Computed values

1. Co2Ni3Si10 in I4/mmm: WC density of electronic states g(E) within roughly 0.4 eV on either side of the Fermi level 0.206 states/eV per atom